Relaxed structures from a DFT study of Pt on Zn's site in MgZnSe2 (P-4m2)

They can include metastable forms and reference structures, such as a clean host or a free molecule. Learned potentials proposed many of the starting structures, and made any amorphous part.

A periodic cell (Mg12PtSe24Zn11, charge +2, atomic moments summing to 1.5 μB), relaxed in r2SCAN+rVV10:
48
Lattice="-4.0806 -8.1612 -5.8158 4.0806 -8.1612 5.8158 -8.1612 4.0806 5.8158" pbc="T T T"
Mg -4.066 -8.158 -5.79
Zn -6.309 -6.098 -2.757
Se -2.083 -8.238 -1.738
Se -2.073 -4.001 -1.732
Se -2.037 -12.277 -1.503
Se -6.142 -8.202 -1.548
Se -6.172 -4.02 -1.487
Mg -8.136 -8.197 0.035
Mg -4.117 -8.158 -0.028
Mg -4.107 -4.12 -0.03
Mg -8.182 -4.085 0.082
Se -4.082 -10.18 1.506
Se -0.056 -10.148 1.484
Se -8.102 -6.15 1.54
Se -4.052 -6.14 1.493
Se -0.024 -6.136 1.486
Se -4.044 -2.065 1.473
Se -0.024 -2.092 1.457
Se -0.105 -14.258 1.703
Se -8.08 -2.024 1.726
Zn -10.198 -6.308 2.759
Zn -6.104 -10.192 2.923
Zn -2.077 -10.16 2.907
Zn -6.059 -6.167 2.924
Zn -2.039 -6.134 2.91
Zn -2.027 -2.079 2.888
Pt -10.216 -2.039 2.877
Zn -5.918 -2.061 3.032
Se -6.104 -12.203 4.349
Se -6.098 -8.181 4.339
Se -2.065 -8.16 4.319
Se 2.038 -8.12 4.322
Se -6.084 -4.124 4.301
Se -2.035 -4.093 4.269
Se -6.08 0.011 4.3
Mg -8.17 -4.05 5.731
Mg -8.164 -0.052 5.736
Mg -8.14 -8.133 5.83
Mg -0.024 -8.143 5.826
Mg -4.04 -4.066 5.824
Mg -0.02 -4.06 5.815
Mg -4.082 -8.124 5.869
Se -0.028 -6.097 7.343
Se -4.044 -6.086 7.371
Se -4.069 -2.055 7.376
Zn -6.145 -5.929 8.586
Zn -6.136 -2.042 8.68
Zn -2.028 -6.079 8.784

A periodic cell (Mg12PtSe24Zn11, charge +4), relaxed in r2SCAN+rVV10:
48
Lattice="-4.0806 -8.1612 -5.8158 4.0806 -8.1612 5.8158 -8.1612 4.0806 5.8158" pbc="T T T"
Zn -6.29 -6.094 -2.752
Se -2.11 -8.179 -1.718
Se -2.043 -4.056 -1.719
Se -6.145 -8.195 -1.57
Se -2.059 -12.259 -1.517
Se -6.125 -4.022 -1.513
Mg -8.144 -8.185 0.041
Mg -4.185 -8.152 0.036
Mg -8.165 -4.119 0.016
Mg -4.131 -4.132 0.031
Se -4.063 -10.193 1.506
Se -0.038 -10.181 1.517
Se -4.06 -6.142 1.53
Se -0.031 -6.134 1.536
Se -4.079 -2.06 1.488
Se -0.058 -2.066 1.49
Se -8.125 -6.124 1.557
Se -0.05 -14.263 1.68
Se -8.131 -2.017 1.729
Zn -10.22 -6.301 2.743
Zn -6.095 -10.192 2.889
Zn -2.075 -10.153 2.907
Zn -6.074 -6.167 2.929
Zn -2.054 -6.138 2.942
Zn -2.067 -2.093 2.913
Pt -10.218 -2.042 2.879
Zn -5.923 -2.061 3.067
Se -6.079 -12.205 4.302
Se -6.104 -8.188 4.306
Se -2.042 -8.171 4.316
Se 2.046 -8.142 4.31
Se -6.131 -4.125 4.295
Se -2.067 -4.097 4.276
Se -6.085 0.025 4.278
Mg -0.011 -8.152 5.826
Mg -8.14 -8.095 5.769
Mg -4.084 -8.082 5.796
Mg -8.15 -4.051 5.804
Mg -4.071 -4.061 5.822
Mg -0.042 -4.051 5.804
Mg -8.106 -0.053 5.804
Mg -8.116 4.038 5.777
Se 0.024 -6.095 7.318
Se -4.018 -6.104 7.378
Se -4.073 -2.05 7.379
Zn -6.115 -5.936 8.567
Zn -6.127 -2.042 8.675
Zn -1.976 -6.076 8.755

A periodic cell (Mg12PtSe24Zn11, atomic moments summing to 1.5 μB), relaxed in r2SCAN+rVV10 with forces of up to 0.11 eV/Å left:
48
Lattice="-4.0806 -8.1612 -5.8158 4.0806 -8.1612 5.8158 -8.1612 4.0806 5.8158" pbc="T T T"
Zn -6.296 -6.113 -2.833
Se -2.043 -8.107 -1.617
Se -2.062 -4.132 -1.614
Se -2.047 -12.231 -1.532
Se -6.142 -8.181 -1.517
Se -6.168 -4.053 -1.51
Mg -4.078 -12.236 0.007
Mg -0.018 -12.241 0.015
Mg -4.068 -8.138 -0.046
Mg -4.089 -4.115 -0.045
Mg -8.14 -8.165 0.054
Mg -8.165 -4.061 0.069
Se -0.248 -14.273 1.549
Se -4.09 -10.177 1.507
Se -0.041 -10.171 1.495
Se -4.067 -6.128 1.519
Se 0.003 -6.123 1.511
Se -3.994 -2.067 1.49
Se 0.019 -2.066 1.488
Se -8.118 -6.122 1.563
Se -7.932 -2.027 1.586
Pt -10.219 -2.036 2.553
Zn -6.106 -10.196 2.93
Zn -2.062 -10.188 2.9
Zn 1.986 -10.196 2.892
Zn -10.194 -6.119 2.886
Zn -6.075 -6.138 2.945
Zn -2.026 -6.124 2.901
Zn 2.036 -6.121 2.908
Zn -1.988 -2.05 2.9
Zn -5.933 -2.053 2.977
Se -6.127 -12.215 4.348
Se -6.105 -8.177 4.342
Se -2.049 -8.156 4.29
Se 2.01 -8.165 4.29
Se -6.064 -4.099 4.325
Se -2.023 -4.085 4.285
Se -6.079 0.001 4.326
Mg -0.021 -8.158 5.827
Mg 4.041 -8.148 5.837
Mg -8.167 -4.054 5.76
Mg -8.182 -0.031 5.76
Mg -4.056 -8.159 5.863
Mg -4.033 -4.091 5.851
Se -4.103 -6.117 7.382
Se -0.099 -6.113 7.35
Se -4.069 -2.051 7.374
Zn -2.088 -6.107 8.786

A periodic cell (Mg12PtSe24Zn11, charge -2), relaxed in r2SCAN+rVV10:
48
Lattice="-4.0806 -8.1612 -5.8158 4.0806 -8.1612 5.8158 -8.1612 4.0806 5.8158" pbc="T T T"
Zn -1.99 -10.178 -2.762
Zn -6.203 -6.069 -2.738
Se -2.004 -8.082 -1.596
Se -2.091 -4.121 -1.581
Se -1.915 -12.26 -1.461
Se -6.122 -8.177 -1.452
Se -6.295 -4.043 -1.406
Mg -3.968 -8.139 -0.051
Mg -4.09 -4.013 -0.065
Mg -3.987 -12.266 0.01
Mg -0.069 -8.202 -0.013
Mg -12.198 -4.062 0.035
Mg -0.132 -4.073 -0.019
Mg -8.159 -8.093 0.063
Mg -8.526 -3.863 0.152
Se -0.275 -14.332 1.503
Se -4.071 -10.192 1.494
Se -4.039 -6.067 1.476
Se 0.013 -6.131 1.526
Se -8.194 -6.026 1.508
Se 0.078 -2.058 1.549
Se -7.655 -1.968 1.484
Se -0.022 -10.22 1.555
Se -4.004 -2.029 1.587
Pt -10.075 -1.949 1.644
Zn -6.139 -10.188 2.829
Zn -6.107 -6.021 2.782
Zn -2.023 -6.139 2.913
Zn -1.948 -2.018 2.907
Zn -2.063 -10.215 2.961
Zn 1.999 -10.226 3.002
Zn 2.032 -6.112 2.957
Zn -5.933 -2.012 3.142
Se -6.141 -8.088 4.099
Se -6.215 -12.26 4.153
Se 2.015 -8.155 4.326
Se -2.139 -8.137 4.324
Se -1.973 -4.08 4.308
Se -6.083 -4.117 4.36
Se -6.128 0.07 4.389
Mg -0.058 -8.176 5.824
Mg -4.022 -4.114 5.832
Mg -7.907 -8.268 5.929
Mg -4.341 -8.261 5.881
Se -4.155 -6.146 7.325
Se -4.124 -2.038 7.305
Se -0.023 -6.143 7.366
Zn -2.107 -6.171 8.653

A periodic cell (Mg12PtSe24Zn11, charge -1, atomic moments summing to 0.7 μB), relaxed in r2SCAN+rVV10 with forces of up to 0.12 eV/Å left:
48
Lattice="-4.0806 -8.1612 -5.8158 4.0806 -8.1612 5.8158 -8.1612 4.0806 5.8158" pbc="T T T"
Mg -4.121 -8.154 -5.76
Zn -2.034 -10.183 -2.815
Zn -6.274 -6.119 -2.794
Se -2.043 -4.135 -1.703
Se -2.046 -8.11 -1.611
Se -1.991 -12.256 -1.499
Se -6.128 -8.2 -1.492
Se -6.179 -4.053 -1.489
Mg -3.998 -8.189 -0.053
Mg -0.07 -8.177 -0.075
Mg -4.04 -4.119 -0.105
Mg -4.035 -12.261 0.011
Mg -8.138 -8.148 0.063
Mg -8.199 -4.029 0.083
Se -0.297 -14.262 1.514
Se -4.102 -10.211 1.526
Se -0.038 -10.158 1.536
Se -8.157 -6.1 1.546
Se -4.047 -6.121 1.479
Se 0.005 -6.136 1.496
Se -3.978 -2.089 1.488
Se 0.046 -2.097 1.488
Se -7.836 -1.989 1.519
Pt -10.188 -1.647 2.083
Zn -6.129 -10.189 2.919
Zn -2.073 -10.174 2.926
Zn 1.993 -10.166 2.933
Zn -6.081 -6.082 2.854
Zn -2.021 -6.132 2.895
Zn 2.019 -6.114 2.925
Zn -1.959 -2.047 2.886
Zn -5.917 -2.042 2.998
Se -6.126 -8.118 4.237
Se -6.149 -12.205 4.345
Se -2.121 -8.132 4.315
Se 1.993 -8.143 4.326
Se -6.074 -4.098 4.322
Se -1.995 -4.085 4.287
Se -6.076 0.017 4.332
Mg -8.212 -0.047 5.73
Mg -0.071 -8.171 5.83
Mg -4.029 -4.078 5.824
Mg -8.067 -8.17 5.895
Mg -4.212 -8.155 5.909
Se -4.108 -6.072 7.38
Se -0.088 -6.131 7.371
Se -4.091 -2.05 7.361
Zn -2.094 -6.098 8.774

A periodic cell (Mg12PtSe24Zn11, charge +1, atomic moments summing to 0.7 μB), relaxed in r2SCAN+rVV10:
48
Lattice="-4.0806 -8.1612 -5.8158 4.0806 -8.1612 5.8158 -8.1612 4.0806 5.8158" pbc="T T T"
Mg -4.103 -8.133 -5.75
Zn -6.373 -6.099 -2.761
Se -2.059 -8.162 -1.748
Se -2.093 -4.09 -1.74
Se -2.031 -12.27 -1.504
Se -6.155 -8.206 -1.53
Se -6.214 -4.019 -1.471
Mg -4.08 -8.143 -0.08
Mg -4.105 -4.136 -0.067
Mg -4.089 -12.226 0.009
Mg 0.004 -12.245 0.051
Mg -8.134 -8.201 0.058
Mg -8.198 -4.068 0.128
Se 0.014 -2.106 1.447
Se -4.094 -10.163 1.497
Se -0.07 -10.143 1.475
Se -4.053 -6.146 1.492
Se -0.014 -6.14 1.477
Se -3.979 -2.081 1.455
Se -8.087 -6.156 1.559
Se -0.225 -14.261 1.717
Se -7.956 -2.035 1.744
Pt -10.213 -2.039 2.637
Zn -10.183 -6.25 2.801
Zn -6.101 -10.196 2.943
Zn -2.085 -10.17 2.906
Zn -6.048 -6.167 2.947
Zn -2.031 -6.137 2.899
Zn 2.021 -6.131 2.879
Zn -1.982 -2.071 2.88
Zn -5.847 -2.068 3.018
Se -2.073 -8.16 4.319
Se 2.023 -8.14 4.323
Se -6.04 -4.125 4.324
Se -2.015 -4.094 4.27
Se -6.069 -0.005 4.33
Se -6.128 -12.202 4.383
Se -6.096 -8.189 4.371
Mg -8.173 -4.049 5.698
Mg -8.198 -0.065 5.703
Mg -0.032 -8.145 5.833
Mg -4.01 -4.09 5.847
Mg -4.068 -8.166 5.91
Se -4.079 -6.104 7.39
Se -0.106 -6.099 7.355
Se -4.064 -2.068 7.39
Zn -6.176 -6.002 8.63
Zn -2.078 -6.092 8.819

A periodic cell (Mg12PtSe24Zn11, charge +1, atomic moments summing to 2.2 μB), relaxed in r2SCAN+rVV10:
48
Lattice="-4.0806 -8.1612 -5.8158 4.0806 -8.1612 5.8158 -8.1612 4.0806 5.8158" pbc="T T T"
Zn -6.176 -6.116 -2.857
Pt -2.046 -6.121 -2.904
Se -2.043 -12.245 -1.524
Se -6.127 -8.17 -1.534
Se -2.053 -8.211 -1.545
Se -6.129 -4.063 -1.521
Se -2.049 -4.03 -1.542
Mg -4.122 -8.157 0.018
Mg -8.171 -4.106 -0.006
Mg -4.117 -4.095 0.02
Se -0.042 -14.274 1.529
Se -4.077 -10.2 1.52
Se -0.023 -10.191 1.519
Se -8.145 -6.127 1.524
Se -4.073 -6.126 1.529
Se -0.008 -6.124 1.533
Se -8.123 -2.035 1.543
Se -4.077 -2.043 1.518
Se -0.018 -2.047 1.514
Zn -10.2 -6.187 2.838
Zn -6.117 -10.201 2.897
Zn -2.058 -10.186 2.911
Zn -6.108 -6.133 2.911
Zn -2.043 -6.126 2.92
Zn -2.044 -2.054 2.915
Zn -6.056 -2.047 2.962
Se -6.114 -12.23 4.288
Se -6.114 -8.17 4.288
Se -2.044 -8.165 4.299
Se 2.033 -8.15 4.298
Se -6.113 -4.096 4.293
Se -2.041 -4.085 4.286
Se -6.111 0.007 4.29
Mg -0.01 -8.156 5.822
Mg -8.149 -8.123 5.789
Mg -4.087 -8.122 5.808
Mg -8.137 -4.066 5.821
Mg -4.069 -4.074 5.819
Mg -0.009 -4.073 5.813
Mg -8.133 -0.018 5.823
Mg -4.074 -0.01 5.822
Mg -8.15 4.054 5.793
Se 0.004 -6.112 7.34
Se -4.08 -2.042 7.347
Se -4.069 -6.109 7.353
Zn -2.028 -6.112 8.733
Zn -6.131 -6.05 8.664
Zn -6.116 -2.038 8.712

A periodic cell (Mg12PtSe24Zn11, charge +3, atomic moments summing to 0.7 μB), relaxed in r2SCAN+rVV10:
48
Lattice="-4.0806 -8.1612 -5.8158 4.0806 -8.1612 5.8158 -8.1612 4.0806 5.8158" pbc="T T T"
Zn -6.336 -6.095 -2.75
Se -2.079 -8.16 -1.721
Se -2.076 -4.088 -1.714
Se -6.148 -8.197 -1.554
Se -2.052 -12.257 -1.515
Se -6.166 -4.019 -1.495
Mg -8.138 -8.198 0.046
Mg -4.148 -8.148 -0.007
Mg -4.137 -4.137 0.003
Mg -8.183 -4.11 0.052
Se -4.079 -10.181 1.501
Se -0.061 -10.173 1.502
Se -4.054 -6.146 1.518
Se -0.024 -6.142 1.517
Se -4.032 -2.069 1.474
Se -0.031 -2.081 1.473
Se -8.102 -6.14 1.559
Se -0.123 -14.256 1.71
Se -8.054 -2.037 1.748
Zn -10.201 -6.283 2.746
Pt -10.211 -2.044 2.795
Zn -6.098 -10.197 2.912
Zn -2.092 -10.158 2.911
Zn -6.055 -6.175 2.939
Zn -2.045 -6.138 2.931
Zn -2.033 -2.088 2.906
Zn -5.879 -2.073 3.051
Se -6.105 -12.206 4.338
Se -6.1 -8.195 4.335
Se -2.055 -8.168 4.319
Se 2.029 -8.149 4.314
Se -6.083 -4.133 4.309
Se -2.043 -4.097 4.277
Se -6.077 0.003 4.3
Mg -8.148 -8.121 5.796
Mg -4.079 -8.123 5.838
Mg -0.027 -8.148 5.833
Mg -8.143 -4.053 5.766
Mg -4.039 -4.08 5.837
Mg -0.031 -4.058 5.816
Mg -8.137 -0.066 5.766
Mg -8.149 4.066 5.815
Se -0.034 -6.098 7.336
Se -4.045 -6.117 7.389
Se -4.069 -2.062 7.386
Zn -6.145 -5.96 8.571
Zn -6.131 -2.048 8.676
Zn -2.018 -6.086 8.788

A periodic cell (Mg12PtSe24Zn11, charge +2, atomic moments summing to 1.5 μB), relaxed in r2SCAN+rVV10:
48
Lattice="-4.0806 -8.1612 -5.8158 4.0806 -8.1612 5.8158 -8.1612 4.0806 5.8158" pbc="T T T"
Zn -6.171 -6.169 -2.826
Se -1.948 -4.133 -1.555
Se -2.031 -12.263 -1.503
Se -6.158 -8.215 -1.514
Se -2.164 -8.158 -1.523
Se -6.088 -4.105 -1.514
Mg -0.017 -8.17 0.029
Mg -4.072 -4.157 0.019
Mg -8.155 -4.092 -0.006
Mg -8.173 -8.159 0.051
Mg -4.21 -8.182 0.101
Se -0.001 -10.257 1.52
Se -4.059 -10.247 1.54
Se -4.097 -2.096 1.514
Se 0.006 -14.398 1.558
Se -0.006 -6.17 1.571
Se -8.171 -6.094 1.556
Se -4.082 -6.142 1.571
Se -0.045 -2.083 1.551
Se -8.162 -1.976 1.564
Zn -6.111 -10.223 2.896
Zn -2.034 -10.229 2.917
Zn -10.226 -6.185 2.863
Zn -2.044 -6.154 2.948
Zn -6.128 -6.131 2.934
Pt -10.195 -2.08 2.902
Zn -2.085 -2.103 2.941
Zn -6.056 -2.049 2.988
Se -6.085 -12.254 4.281
Se -6.117 -8.188 4.278
Se -2.014 -8.209 4.3
Se 2.044 -8.217 4.294
Se -6.166 -4.094 4.309
Se -2.06 -4.12 4.314
Se -6.099 0.006 4.291
Mg -8.123 -8.196 5.801
Mg 0.007 -8.204 5.831
Mg -4.075 -8.088 5.751
Mg -4.102 -4.068 5.821
Mg -0.011 -4.098 5.814
Mg -8.127 3.953 5.753
Mg -8.065 -0.066 5.883
Se -4.029 -6.12 7.343
Se 0.048 -6.147 7.324
Se -4.082 -2.049 7.363
Zn -6.087 -6.102 8.632
Zn -1.981 -6.124 8.721
Zn -6.107 -2.075 8.727

A periodic cell (Mg12PtSe24Zn11, atomic moments summing to 1.5 μB), relaxed in r2SCAN+rVV10:
48
Lattice="-4.0806 -8.1612 -5.8158 4.0806 -8.1612 5.8158 -8.1612 4.0806 5.8158" pbc="T T T"
Mg -4.088 -8.172 -5.777
Zn -2.078 -10.237 -2.876
Zn -6.137 -6.132 -2.881
Se -2.045 -4.123 -1.597
Se -2.034 -12.276 -1.489
Se -6.191 -8.171 -1.506
Se -6.138 -4.078 -1.526
Se -2.204 -8.264 -1.408
Mg 0.02 -12.266 0.046
Mg -0.064 -8.15 -0.016
Mg -8.219 -8.113 0.029
Mg -4.079 -4.106 -0.041
Mg -8.174 -4.029 0.007
Mg -4.226 -8.181 0.098
Se -8.041 -1.898 1.398
Se -0.005 -10.193 1.517
Se -8.207 -6.064 1.548
Se -4.108 -6.1 1.542
Se -0.002 -6.111 1.508
Se -4.053 -2.057 1.49
Se -0.02 -2.072 1.53
Se 0.015 -14.305 1.6
Se -4.112 -10.234 1.572
Zn -6.151 -10.198 2.937
Zn -2.038 -10.204 2.904
Zn -6.156 -6.081 2.91
Zn -2.037 -6.096 2.88
Zn 2.027 -6.133 2.915
Pt -10.025 -2.224 2.888
Zn -6.082 -2.004 2.877
Zn -2.05 -2.041 2.914
Se -2.006 -8.137 4.242
Se -6.143 -12.23 4.313
Se 2.048 -8.177 4.296
Se -6.145 -8.13 4.28
Se -2.059 -4.076 4.294
Se -6.176 -4.034 4.277
Se -6.133 0.024 4.272
Mg -4.057 -8.031 5.721
Mg 0.001 -8.158 5.81
Mg -0.018 -4.082 5.822
Mg -4.12 -4.021 5.796
Mg -8.18 -0.007 5.779
Se -4.082 -6.057 7.32
Se -0.004 -6.124 7.345
Se -4.099 -2.006 7.351
Zn -6.115 -6.127 8.699
Zn -2.051 -6.093 8.718

A periodic cell (Mg12PtSe24Zn11, charge -2), relaxed in r2SCAN+rVV10:
48
Lattice="-4.0806 -8.1612 -5.8158 4.0806 -8.1612 5.8158 -8.1612 4.0806 5.8158" pbc="T T T"
Mg -4.072 -8.175 -5.791
Zn -1.982 -10.179 -2.753
Zn -6.132 -6.08 -2.749
Se -1.985 -8.091 -1.575
Se -2.073 -4.132 -1.564
Se -1.94 -12.271 -1.456
Se -6.088 -8.184 -1.441
Se -6.279 -4.07 -1.395
Mg -3.993 -12.282 0.04
Mg -3.948 -8.156 -0.026
Mg -0.054 -8.216 0.014
Mg -0.116 -4.09 -0.003
Mg -4.076 -4.03 -0.046
Mg -8.123 -8.102 0.084
Mg -8.525 -3.866 0.193
Se -0.171 -14.343 1.51
Se -4.072 -10.208 1.521
Se -4.039 -6.083 1.502
Se 0.013 -6.143 1.545
Se -8.178 -6.039 1.534
Se -7.552 -1.995 1.5
Se -0.017 -10.235 1.581
Se -3.965 -2.052 1.614
Se 0.094 -2.071 1.559
Pt -9.962 -1.971 1.677
Zn -6.1 -6.033 2.819
Zn -6.137 -10.203 2.87
Zn -2.024 -6.16 2.937
Zn -1.915 -2.034 2.932
Zn -2.064 -10.234 2.989
Zn 2.016 -10.244 3.013
Zn 2.033 -6.125 2.965
Zn -5.882 -2.036 3.192
Se -6.145 -8.102 4.139
Se -6.208 -12.279 4.184
Se -2.154 -8.156 4.348
Se 1.991 -8.166 4.339
Se -1.967 -4.098 4.331
Se -6.062 -4.138 4.403
Se -6.101 0.051 4.425
Mg -7.965 -8.252 5.914
Mg -4.364 -8.302 5.942
Mg -0.078 -8.202 5.852
Mg -4.003 -4.139 5.87
Se -4.111 -2.05 7.328
Se -4.125 -6.17 7.365
Se 0.014 -6.162 7.386
Zn -2.065 -6.191 8.687

A periodic cell (Mg12PtSe24Zn11, charge -2), relaxed in r2SCAN+rVV10:
48
Lattice="-4.0806 -8.1612 -5.8158 4.0806 -8.1612 5.8158 -8.1612 4.0806 5.8158" pbc="T T T"
Zn -2.024 -10.174 -2.762
Zn -6.283 -6.065 -2.69
Se -2.023 -8.068 -1.607
Se -2.102 -4.104 -1.599
Se -1.908 -12.247 -1.463
Se -6.151 -8.178 -1.438
Se -6.306 -4.016 -1.396
Mg -3.984 -8.132 -0.058
Mg -4.093 -4.012 -0.078
Mg -3.988 -12.256 -0.003
Mg -0.083 -8.177 -0.025
Mg -0.143 -4.046 -0.03
Mg -8.197 -8.093 0.061
Mg -12.101 -3.982 0.094
Mg -8.528 -3.874 0.139
Se -0.405 -14.277 1.516
Se -4.075 -10.184 1.485
Se -0.022 -10.194 1.549
Se -4.049 -6.061 1.471
Se 0.018 -6.107 1.519
Se -8.215 -6.026 1.508
Se 0.056 -2.031 1.541
Se -7.787 -1.94 1.487
Pt -10.214 -2.002 1.639
Se -4.036 -2.02 1.567
Zn -6.139 -10.181 2.827
Zn -6.123 -6.021 2.774
Zn -2.065 -10.207 2.943
Zn -2.023 -6.116 2.896
Zn -1.977 -1.999 2.894
Zn 1.991 -10.189 3.013
Zn 2.034 -6.108 2.964
Zn -5.991 -2.007 3.086
Se -6.202 -12.259 4.131
Se -6.128 -8.083 4.104
Se -2.098 -8.122 4.304
Se 2.072 -8.137 4.348
Se -6.104 -4.1 4.332
Se -1.983 -4.064 4.297
Se -6.15 0.068 4.363
Mg -4.271 -8.208 5.826
Mg -0.02 -8.159 5.812
Mg -4.04 -4.092 5.812
Mg -7.888 -8.257 5.947
Se -4.173 -6.124 7.307
Se -4.126 -2.03 7.304
Se -0.052 -6.129 7.355
Zn -2.129 -6.167 8.636

A periodic cell (Mg12PtSe24Zn11, charge -2), relaxed in r2SCAN+rVV10:
48
Lattice="-4.0806 -8.1612 -5.8158 4.0806 -8.1612 5.8158 -8.1612 4.0806 5.8158" pbc="T T T"
Zn -2 -10.193 -2.755
Zn -6.248 -6.083 -2.693
Se -2.008 -8.091 -1.592
Se -2.087 -4.126 -1.577
Se -1.912 -12.267 -1.452
Se -6.131 -8.193 -1.431
Se -6.287 -4.045 -1.385
Mg -4.079 -4.03 -0.056
Mg -3.983 -12.278 0.021
Mg -3.968 -8.153 -0.043
Mg -0.071 -8.199 -0.005
Mg -0.129 -4.072 -0.009
Mg -8.175 -8.117 0.073
Mg -12.091 -4.011 0.099
Mg -8.51 -3.9 0.143
Se -0.355 -14.296 1.523
Se -4.062 -10.204 1.503
Se -8.195 -6.05 1.518
Se -4.037 -6.083 1.487
Se 0.022 -6.132 1.541
Se -7.734 -1.986 1.501
Se -0.01 -10.214 1.57
Se 0.074 -2.054 1.558
Pt -10.161 -2.023 1.644
Se -4.017 -2.043 1.593
Zn -6.137 -10.204 2.832
Zn -6.107 -6.043 2.791
Zn -2.019 -6.146 2.921
Zn -1.956 -2.024 2.914
Zn -2.053 -10.227 2.966
Zn 2.01 -10.214 3.028
Zn 2.037 -6.134 2.982
Zn -5.966 -2.037 3.124
Se -6.19 -12.282 4.14
Se -6.132 -8.109 4.115
Se -2.107 -8.15 4.332
Se -1.972 -4.088 4.317
Se 2.075 -8.162 4.365
Se -6.089 -4.133 4.359
Se -6.135 0.045 4.384
Mg -0.019 -8.188 5.828
Mg -4.026 -4.125 5.833
Mg -7.905 -8.262 5.945
Mg -4.304 -8.263 5.866
Se -4.159 -6.16 7.323
Se -4.124 -2.056 7.315
Se -0.033 -6.157 7.372
Zn -2.115 -6.196 8.65

A periodic cell (Mg12PtSe24Zn11, charge -1, atomic moments summing to 0.7 μB), relaxed in r2SCAN+rVV10 with forces of up to 0.11 eV/Å left:
48
Lattice="-4.0806 -8.1612 -5.8158 4.0806 -8.1612 5.8158 -8.1612 4.0806 5.8158" pbc="T T T"
Mg -4.111 -8.162 -5.757
Zn -2.04 -10.165 -2.804
Zn -6.273 -6.14 -2.789
Se -2.042 -4.191 -1.703
Se -2.045 -8.117 -1.583
Se -1.983 -12.266 -1.499
Se -6.123 -8.202 -1.459
Se -6.167 -4.068 -1.474
Mg -0.07 -8.187 -0.05
Mg -4.025 -4.123 -0.082
Mg -0.053 -4.123 -0.069
Mg -4.031 -12.267 0.013
Mg -3.993 -8.203 -0.021
Mg -8.146 -8.152 0.075
Mg -8.19 -4.038 0.091
Se -0.301 -14.27 1.521
Se -4.103 -10.232 1.545
Se -0.036 -10.187 1.544
Se -4.056 -6.133 1.494
Se 0.005 -6.141 1.502
Se -3.979 -2.084 1.506
Se 0.043 -2.09 1.504
Se -7.873 -1.986 1.53
Se -8.168 -6.103 1.564
Pt -10.215 -1.646 2.055
Zn -6.124 -10.212 2.936
Zn -2.07 -10.189 2.934
Zn 1.983 -10.233 2.933
Zn -6.095 -6.097 2.871
Zn -2.023 -6.137 2.896
Zn 2.023 -6.131 2.937
Zn -1.956 -2.046 2.914
Zn -5.941 -2.061 2.994
Se -6.123 -8.132 4.25
Se 2.011 -8.171 4.321
Se -2.104 -8.145 4.323
Se -6.088 -4.108 4.342
Se -2.003 -4.096 4.299
Se -6.084 0.002 4.339
Se -6.137 -12.221 4.361
Mg -0.045 -8.175 5.833
Mg -4.036 -4.086 5.836
Mg -8.077 -8.184 5.887
Mg -4.178 -8.152 5.887
Se -4.11 -6.091 7.385
Se -0.089 -6.136 7.377
Se -4.085 -2.054 7.369
Zn -2.095 -6.107 8.785

A periodic cell (Mg24PtSe48Zn23, charge +2, atomic moments summing to 1.5 μB), relaxed in r2SCAN+rVV10:
96
Lattice="0 8.1612 11.6317 8.1612 -12.2419 0 8.1612 12.2419 0" pbc="T T T"
Mg 4.073 -0.034 0.011
Mg 4.083 4.115 0.006
Se 8.125 -6.093 1.502
Se 4.107 -2.071 1.505
Se 8.166 -2.042 1.498
Se 12.238 -2.039 1.501
Se 8.176 2.041 1.504
Se 12.227 2.044 1.51
Se 8.168 6.123 1.515
Se 12.229 6.122 1.518
Se 4.108 6.15 1.504
Se 8.132 10.179 1.5
Se 8.1 -10.198 1.658
Se 4.12 2.039 1.664
Zn 10.196 -5.951 2.766
Zn 10.2 10.027 2.769
Zn 6.087 -6.096 2.897
Zn 6.154 -2.069 2.887
Zn 10.201 -2.016 2.874
Pt 2.022 2.042 2.925
Zn 10.2 2.041 2.925
Zn 6.148 6.147 2.895
Zn 10.196 6.095 2.896
Zn 6.091 10.178 2.888
Zn 6.282 2.039 3.014
Zn 14.119 2.045 3.027
Se 2.03 -0.078 4.134
Se 2.03 4.156 4.141
Se 6.122 -4.078 4.287
Se 10.2 -4.055 4.277
Se 6.146 -0.029 4.283
Se 10.201 -0.005 4.282
Se 14.254 -0.028 4.289
Se 6.141 4.104 4.29
Se 10.197 4.08 4.299
Se 14.254 4.108 4.298
Se 10.195 8.142 4.292
Se 6.117 8.165 4.284
Mg 8.158 -4.076 5.809
Mg 4.108 0.011 5.773
Mg 8.184 -0.014 5.835
Mg 12.213 -0.015 5.839
Mg 4.108 4.073 5.791
Mg 16.284 4.071 5.804
Mg 4.081 8.168 5.806
Mg 8.146 8.16 5.813
Mg 12.247 8.161 5.808
Mg 8.121 12.244 5.793
Mg 8.174 4.085 5.851
Mg 12.215 4.084 5.854
Se 8.189 -6.126 7.318
Se 8.171 -2.052 7.35
Se 4.059 2.033 7.296
Se 8.165 2.024 7.349
Se 4.047 6.115 7.311
Se 12.243 6.138 7.347
Se 8.168 10.215 7.318
Se 12.23 10.225 7.303
Se 8.173 14.273 7.305
Se 12.234 2.024 7.352
Se 8.154 6.137 7.351
Se 4.07 10.189 7.354
Zn 10.202 -2.051 8.735
Zn 6.117 -2.028 8.697
Zn 6.115 2.031 8.696
Zn 10.2 2.031 8.74
Zn 2.041 6.118 8.732
Zn 6.095 6.124 8.696
Zn 10.2 6.132 8.722
Zn 14.299 6.125 8.698
Zn 6.119 10.204 8.709
Zn 10.202 10.213 8.704
Zn 6.117 14.271 8.706
Zn 10.2 14.283 8.705
Se 6.118 -0.011 10.104
Se 10.205 -0.026 10.138
Se 2.037 4.074 10.084
Se 6.098 4.077 10.058
Se 10.198 4.082 10.092
Se 14.294 4.08 10.063
Se 2.041 8.163 10.134
Se 6.096 8.17 10.104
Se 10.201 8.182 10.089
Se 14.297 8.181 10.096
Se 6.119 12.229 10.11
Se 10.203 12.248 10.081
Mg 8.16 0.039 11.626
Mg 4.08 4.051 11.59
Mg 8.138 4.105 11.575
Mg 12.254 4.107 11.581
Mg 8.159 8.155 11.605
Mg 12.238 8.16 11.611
Mg 8.172 12.252 11.617
Mg 12.23 12.253 11.62
Mg 8.153 16.296 11.591
Mg 8.163 20.375 11.63
